amorphous In-Ga-Zn oxide (In:Ga:Zn = 5:1:6), O atom (of a hydroxyl; neighbours In at 2.23 Å (which has 6 O), In at 2.30 Å (6 O), In at 2.48 Å (6 O); H at 0.974 Å; 0.97 Å from the defect) at interstitial H (charge +1; as a hydroxyl; nearest metals In at 2.6 Å, Zn at 2.7 Å, In at 2.8 Å, In at 2.8 Å and Ga at 2.9 Å) / LAK on r2SCAN geometries (remark: such values missed their lab check; a learned potential made the glass) / C_Q(¹⁷O) -5.98 MHz / asymmetry parameter η of the electric field gradient tensor 0.32
amorphous In-Ga-Zn oxide (In:Ga:Zn = 1:2:1), O atom (bonded to 1 In and 2 Ga; 3.68 Å from the defect) at an O vacancy holding one H (charge +1; as H on metal; the missing O was bonded to 1 In and 2 Ga; nearest metals Ga at 1.8 Å, Ga at 2.2 Å, In at 3.3 Å, In at 3.4 Å and Ga at 3.5 Å) / HSE06 on r2SCAN geometries (remark: such values missed their lab check; a learned potential made the glass) / C_Q(¹⁷O) 5.64 MHz
amorphous GaZnO_x (Ga/Zn = 5/1), O atom (bonded to 3 Ga; 3.48 Å from the defect) at an O vacancy (charge +2; the missing O was bonded to 3 Ga; nearest metals Ga at 2.0 Å, Ga at 2.1 Å, Ga at 2.7 Å, Ga at 2.9 Å and Ga at 3.3 Å) / r2SCAN (remark: such values missed their lab check; a learned potential made the glass; includes a lasting rearrangement of the glass) / C_Q(¹⁷O) 3.82 MHz / asymmetry parameter η of the electric field gradient tensor 0.62
amorphous GaZnO_x (Ga/Zn = 1/1), O atom (bonded to 1 Ga and 2 Zn at 1.84 to 2.01 Å), undefected host, quenched structure no. 6 / LAK on r2SCAN geometries (remark: such values missed their lab check; a learned potential made the glass) / C_Q(¹⁷O) 2.40 MHz
amorphous InZnO_x (In/Zn = 1/2), O atom (bonded to 1 In and 3 Zn; 3.86 Å from the defect) at interstitial H (charge -1; as a hydroxyl; nearest metals Zn at 2.2 Å, Zn at 2.2 Å, Zn at 2.6 Å, In at 2.7 Å and In at 2.9 Å) / HSE06 on r2SCAN geometries (remark: such values missed their lab check; a learned potential made the glass; it may ionize in a larger cell; metals trap two of the electrons, and in HSE06 such forms are almost never as stable as charge +1) / C_Q(¹⁷O) -1.46 MHz
amorphous In2O3, O atom (bonded to 3 In; to 4 In without the defect; 3.65 Å from the defect) at an O vacancy holding two H (charge +2; as one H on metal and a hydroxyl; the missing O was bonded to 4 In; nearest metals In at 2.0 Å, In at 2.3 Å, In at 2.4 Å, In at 2.9 Å and In at 4.0 Å) / LAK on r2SCAN geometries (remark: such values missed their lab check; a learned potential made the glass; the sign means little, as η is near 1) / C_Q(¹⁷O) -4.23 MHz
reduced-density amorphous InGaZnO4 (ρ = 5.24 g cm⁻³), O atom (bonded to 1 Ga and 3 Zn; 3.05 Å from the defect) at an O vacancy holding one H (charge -1; as H on metal; the missing O was bonded to 1 In, 1 Ga and 1 Zn; nearest metals Ga at 1.5 Å, Zn at 1.7 Å, In at 2.3 Å, Zn at 3.0 Å and Zn at 3.3 Å) / HSE06 on r2SCAN geometries (remark: such values missed their lab check; a learned potential made the glass; it may ionize in a larger cell; metals trap two of the electrons, and in HSE06 such forms are almost never as stable as charge +1) / C_Q(¹⁷O) 2.82 MHz
amorphous InGaO_x (In/Ga = 2/1), O atom (of a hydroxyl; neighbours In at 2.21 Å (which has 6 O), In at 2.27 Å (5 O), In at 2.33 Å (5 O); H at 0.973 Å; 0.97 Å from the defect) at interstitial H (charge -1; as a hydroxyl; nearest metals In at 2.6 Å, In at 2.6 Å, In at 2.8 Å, In at 2.9 Å and In at 3.3 Å) / LAK on r2SCAN geometries (remark: such values missed their lab check; a learned potential made the glass; metals trap two of the electrons, and in HSE06 such forms are almost never as stable as charge +1) / C_Q(¹⁷O) -6.47 MHz / asymmetry parameter η of the electric field gradient tensor 0.45
amorphous GaZnO_x (Ga/Zn = 2/1), O atom (bonded to 3 Ga and 1 Zn; to 2 Ga and 1 Zn without the defect; 3.88 Å from the defect) at interstitial H (charge -1; as a hydroxyl; nearest metals Ga at 2.5 Å, Ga at 2.7 Å, Ga at 3.1 Å, Ga at 3.3 Å and Ga at 3.3 Å) / r2SCAN (remark: such values missed their lab check; a learned potential made the glass; metals trap two of the electrons; includes a lasting rearrangement of the glass; the sign means little, as η is near 1) / C_Q(¹⁷O) 3.09 MHz / asymmetry parameter η of the electric field gradient tensor 0.98
amorphous GaZnO_x (Ga/Zn = 1/2), O atom (bonded to 1 Ga and 3 Zn; 3.93 Å from the defect) at an O vacancy with one H 2.8 Å away (charge -1; as H on metal; the missing O was bonded to 3 Ga; the metals nearest to the vacant site are Ga at 1.5 Å, Ga at 1.6 Å, Ga at 2.5 Å, Zn at 3.3 Å and Zn at 3.7 Å) / LAK on r2SCAN geometries (remark: such values missed their lab check; a learned potential made the glass; metals trap two of the electrons, and in HSE06 such forms are almost never as stable as charge +1) / C_Q(¹⁷O) -2.33 MHz
amorphous InZnO_x (In/Zn = 1/5), O atom (bonded to 1 In and 3 Zn; 3.41 Å from the defect) at interstitial H (charge -1; as a hydroxyl; nearest metals Zn at 2.4 Å, Zn at 2.5 Å, Zn at 2.7 Å, Zn at 2.8 Å and Zn at 2.8 Å) / r2SCAN (remark: such values missed their lab check; a learned potential made the glass; it may ionize in a larger cell; metals trap two of the electrons, and in HSE06 such forms are almost never as stable as charge +1) / C_Q(¹⁷O) -1.99 MHz / asymmetry parameter η of the electric field gradient tensor 0.81
amorphous InGaO_x (In/Ga = 1/1), O atom (bonded to 2 In and 1 Ga; to 1 In and 2 Ga without the defect; 2.51 Å from the defect) at an O vacancy with one H 3.0 Å away (charge +1; as H on metal; the missing O was bonded to 2 In and 2 Ga; the metals nearest to the vacant site are In at 2.2 Å, Ga at 2.4 Å, Ga at 2.4 Å, In at 2.8 Å and Ga at 3.4 Å) / HSE06 on r2SCAN geometries (remark: such values missed their lab check; a learned potential made the glass) / C_Q(¹⁷O) 4.57 MHz
amorphous InGaZnO_x (In/Ga/Zn molar ratio 4/1/1), O atom (bonded to 3 In and 1 Ga; 2.73 Å from the defect) at an O vacancy (charge +2; the missing O was bonded to 4 In; nearest metals In at 2.0 Å, In at 2.3 Å, In at 2.5 Å, In at 2.6 Å and In at 3.1 Å) / LAK on r2SCAN geometries (remark: such values missed their lab check; a learned potential made the glass; includes a lasting rearrangement of the glass) / C_Q(¹⁷O) 3.60 MHz
amorphous InZnO_x (In/Zn = 2/1), O atom (bonded to 3 In and 1 Zn; 3.20 Å from the defect) at an O vacancy holding two H (charge 0; as two H on metals; the missing O was bonded to 2 In and 2 Zn; nearest metals Zn at 2.1 Å, In at 2.3 Å, In at 2.5 Å, In at 3.0 Å and Zn at 3.3 Å) / r2SCAN (remark: such values missed their lab check; a learned potential made the glass; includes a lasting rearrangement of the glass) / C_Q(¹⁷O) 2.76 MHz / asymmetry parameter η of the electric field gradient tensor 0.62
amorphous InGaO_x (In/Ga = 1/5), O atom (bonded to 3 Ga; 3.64 Å from the defect) at an O vacancy (charge 0; the missing O was bonded to 4 Ga; nearest metals Ga at 1.5 Å, Ga at 2.0 Å, Ga at 2.3 Å, Ga at 2.4 Å and Ga at 3.3 Å) / r2SCAN (remark: such values missed their lab check; a learned potential made the glass) / C_Q(¹⁷O) 4.22 MHz / asymmetry parameter η of the electric field gradient tensor 0.58
amorphous In-Ga-Zn oxide (In:Ga:Zn = 2:3:1), O atom (bonded to 3 Ga; 3.39 Å from the defect) at an O vacancy (charge 0; the missing O was bonded to 1 In, 1 Ga and 1 Zn; nearest metals In at 1.8 Å, Ga at 2.0 Å, Zn at 2.2 Å, In at 3.3 Å and In at 3.5 Å) / LAK on r2SCAN geometries (remark: such values missed their lab check; a learned potential made the glass; includes a lasting rearrangement of the glass) / C_Q(¹⁷O) 5.75 MHz